Simulation summary

We ran HISS on ScHf$_{3}$Te$_{8}$ (C2/m) and found that its mean density of states in a window of roughly ±0.4 eV centred on E$_{F}$ is 0.220 states/eV per atom.
When La$_{2}$Pd$_{3}$AgGe$_{4}$ (C222) is calculated with rev-vdW-DF2, the mean density of states in a window of roughly ±0.4 eV centred on E$_{F}$ is 0.479 states/eV per atom.
When a neutral aluminum vacancy (V$_\text{Al}$) (next to 4 Al, 6 Cu and 2 Zr) in ZrCu$_{7}$Al$_{5}$ (Cm) (26-atom supercell) is calculated with GGA-PBEsol, the mean density of states in a window of roughly ±0.4 eV centred on E$_{F}$ is 0.409 states/eV per atom.
When Hf$_{2}$ZrRu$_{3}$Ge$_{2}$Si (Amm2) is calculated with r²SCAN+SOC, the mean density of states in a window of roughly ±0.4 eV centred on E$_{F}$ is 0.417 states/eV per atom.
We ran GGA-PBEsol on a neutral N vacancy (site 3 of 5) in Ta3W5C3N5 (Pm) (32-atom cell) and found that its mean density of states in a window of roughly ±0.4 eV centred on E$_{F}$ is 0.447 states/eV per atom.
We ran r²SCAN+rVV10 on Ba2CaRuFe2O9 (P-3m1) and found that its mean density of states in a window of roughly ±0.4 eV centred on E$_{F}$ is 0.175 states/eV per atom, its near-E$_{F}$ spin polarization is 13.31 % and its maximum spin magnetic moment on a single atom is 3.578 Bohr magnetons.
We ran vdW-DF3-opt1 on a neutral He interstitial in Rb2NbCl6 (Fm-3m) (36-atom cell) and found that its mean density of states in a window of roughly ±0.4 eV centred on E$_{F}$ is 0.733 states/eV per atom.
We ran r2SCAN meta-GGA on a substitutional scandium impurity at the titanium site (Sc$_\text{Ti}$) in TiRuPtAl (P4mm) (sublattice concentration 1/8) and found that its mean density of states in a window of roughly ±0.4 eV centred on E$_{F}$ is 0.440 states/eV per atom.
When a substitutional copper impurity at the ruthenium site (Cu$_\text{Ru}$) in Ru$_{2}$GaB (C2/c) (sublattice concentration 1/12) is calculated with r2SCAN meta-GGA, the mean density of states in a window of roughly ±0.4 eV centred on E$_{F}$ is 0.400 states/eV per atom.
When a substitutional lead impurity at the magnesium site (Pb$_\text{Mg}$) in Ba$_{2}$MgAl$_{7}$ (P$\bar{4}$m2) (sublattice concentration 1/4) is calculated with HSE06 hybrid DFT, the mean density of states in a window of roughly ±0.4 eV centred on E$_{F}$ is 0.231 states/eV per atom.
When a substitutional molybdenum impurity at the iron site (Mo$_\text{Fe}$) in CaFe$_{6}$Ge$_{6}$ (P6/mmm) (sublattice concentration 1/18) is calculated with r2SCAN meta-GGA (remark: doubtful: the run may have ended in a false, metastable or unconverged electronic or spin state), the mean density of states in a window of roughly ±0.4 eV centred on E$_{F}$ is 0.587 states/eV per atom, the near-E$_{F}$ spin polarization is 3.31 %, the net spin magnetisation per cell is 2.135 Bohr magnetons and the maximum spin magnetic moment on a single atom is 2.488 Bohr magnetons.
When YNbSi (P4/nmm) is calculated with r²SCAN+SOC, the mean density of states in a window of roughly ±0.4 eV centred on E$_{F}$ is 0.755 states/eV per atom.